Calculated properties

Calculations on the 18 In atoms in amorphous indium gallium zinc oxide with an atomic ratio of In:Ga:Zn = 1:2:1 (defect-free, melt-quenched sample 6) with r²SCAN (remark: such values missed their lab check, which had only other elements; a learned potential made the glass) yield an overall mean magnitude of the ¹¹⁵In NMR quadrupolar coupling C_Q of 217 MHz, a mean absolute ¹¹⁵In quadrupolar coupling constant C_Q over the 8 sites coordinated by 5 O atoms of 221 MHz and a mean absolute ¹¹⁵In quadrupolar coupling constant C_Q over the 9 sites coordinated by 6 O atoms of 218 MHz.
Calculations on an In atom (bonded to 6 O; 2.89 Å from the defect) at an O vacancy holding one H (charge -1; as H on metal; the missing O was bonded to 2 Ga and 1 Zn; nearest metals Ga at 1.5 Å, Ga at 1.5 Å, Zn at 2.0 Å, Zn at 3.8 Å and In at 3.8 Å) in InGaZnO4 in the amorphous state with HSE06 on r2SCAN geometries (remark: such values missed their lab check, which had only other elements; a learned potential made the glass; metals trap two of the electrons, and in HSE06 such forms are almost never as stable as charge +1) yield a ¹¹⁵In quadrupolar coupling constant C_Q of 161 MHz.
Calculations on silicon oxidation by aqueous H2SO5 in the cluster approximation (Si-Si bond of SiH2(OH)-SiH3) (3 extra explicit H2O, preassociated etchant at 1 mol/L, multistep oxidation) with ωB97M-V/SMD//B3LYP-D4 (remark: this method missed its lab check) yield a gas-phase electronic contribution to ΔG‡ at 25 °C of 118.3 kJ/mol, an implicit solvation contribution to the free energy barrier at 25 °C of -81.6 kJ/mol, a ΔZPE‡ at 25 °C of 1.9 kJ/mol, a thermal enthalpy component of the free energy barrier at 25 °C of 1.5 kJ/mol and an entropic contribution (−TΔS‡) to the Gibbs free energy of activation at 25 °C of 46.6 kJ/mol.
With r2SCAN+rVV10 on rev-vdW-DF2 geometries, we obtain for an ordered monolayer of the carboxylic acid C12H24O3 (R-COOH → RCOO* + ½ H2, R = 11-hydroxyundecyl) on adsorbate-free Rh(111) surface (4.6 molecules/nm², 2 per cell) (remark: this kind of calculation missed its lab check; such changes were mostly too negative) a change in work function after coating (Δφ) of -2.15 eV.